Computed values

Crystal, Case, Functional, Remark, Result
"amorphous mixed oxide of indium, gallium and zinc in the atomic proportions 2:1:3", "Zn atom (with a share of the trapped electrons; neighbours O at 1.93, 2.00 and 2.01 Å; nearest metal In at 2.52 Å; 1.86 Å from the defect) at an O vacancy (charge 0; the missing O was bonded to 3 In and 1 Zn; nearest metals In at 1.7 Å, Zn at 1.9 Å, In at 2.5 Å, In at 2.6 Å and In at 3.2 Å)", r²SCAN ΔSCF, not checked against measurements; a learned potential made the glass; includes a lasting rearrangement of the glass, Zn 2p XPS binding energy shift vs. the mean over Zn atoms in the defect-free film 0.02 eV
amorphous In-Zn oxide (In:Zn = 1:2), "Zn atom (neighbours O at 1.95, 1.96, 1.98 and 1.99 Å; nearest metal Zn at 2.81 Å; 2.31 Å from the defect) at interstitial H (charge +1; as a hydroxyl; nearest metals Zn at 2.3 Å, Zn at 2.4 Å, Zn at 2.6 Å, Zn at 2.6 Å and Zn at 2.6 Å)", LAK ΔSCF on r²SCAN geometries, "not checked against measurements; a learned potential made the glass; without the cell's charged background, about 0.2 eV higher per unit of positive charge", Zn 2p XPS binding energy shift vs. the mean over Zn atoms in the defect-free film 0.50 eV
amorphous In-Zn oxide (In:Zn = 1:5), "Zn atom (neighbours O at 1.84, 1.86 and 1.93 Å; nearest metal Zn at 2.73 Å; 2.46 Å from the defect) at an O vacancy (charge +2; the missing O was bonded to 1 In and 3 Zn; nearest metals Zn at 2.0 Å, Zn at 2.2 Å, Zn at 2.5 Å, In at 2.6 Å and In at 3.3 Å)", HSE06 ΔSCF on r²SCAN geometries, "not checked against measurements; a learned potential made the glass; without the cell's charged background, about 0.2 eV higher per unit of positive charge", Zn 2p XPS binding energy shift vs. the mean over Zn atoms in the defect-free film 1.03 eV
Ga-Zn-O in the amorphous phase (Ga:Zn at. ratio 1:5), "Zn atom (neighbours O at 1.96, 1.96 and 2.05 Å; H at 1.68 Å; nearest metal Zn at 2.61 Å; 1.68 Å from the defect) at an O vacancy holding one H (charge -1; as H on metal; the missing O was bonded to 4 Zn; nearest metals Zn at 1.6 Å, Zn at 1.7 Å, Zn at 1.7 Å, Zn at 2.2 Å and Zn at 3.5 Å)", HSE06 ΔSCF on r²SCAN geometries, "not checked against measurements; a learned potential made the glass; metals trap two of the electrons, and in HSE06 such forms are almost never as stable as charge +1; without the cell's charged background, about 0.2 eV higher per unit of positive charge", Zn 2p XPS binding energy shift vs. the mean over Zn atoms in the defect-free film 0.29 eV
amorphous HfO2 on amorphous In3GaZn2O8, Zn atom (bonded to 4 O at 1.89 to 1.99 Å; 2.2 Å from the defect's centre; 5.0 Å into the amorphous In3GaZn2O8 from the interface) at interstitial H (charge +1; 3.2 Å into the amorphous In3GaZn2O8 from the interface) in a stack, PBEsol ΔSCF on HSE06 geometries, atoms' shifts narrowly missed their lab check; one small model of the interface, "E_B(Zn 2p, with defect) − E_B(Zn 2p, same atom without defect) 0.47 eV; contribution of initial-state effects to the zinc 2p XPS shift compared with the same atom without the defect 0.45 eV; final-state contribution to the Zn 2p core-level shift relative to the same atom without the defect 0.02 eV"
a-InGaZnO4 model prepared by cooling at 270 K/ps, "Zn atom (neighbours O at 1.90, 2.00 and 2.04 Å; H at 1.66 Å; nearest metal Ga at 2.80 Å; 1.66 Å from the defect) at an O vacancy with one H 3.5 Å away (charge -1; as H on metal; the missing O was bonded to 1 In and 3 Zn; the metals nearest to the vacant site are In at 1.6 Å, In at 1.8 Å, Zn at 2.0 Å, Zn at 3.6 Å and In at 3.9 Å)", LAK ΔSCF on r²SCAN geometries, "not checked against measurements; a learned potential made the glass; metals trap two of the electrons, and in HSE06 such forms are almost never as stable as charge +1; includes a lasting rearrangement of the glass; without the cell's charged background, about 0.2 eV higher per unit of positive charge", Zn 2p XPS binding energy shift vs. the mean over Zn atoms in the defect-free film 0.39 eV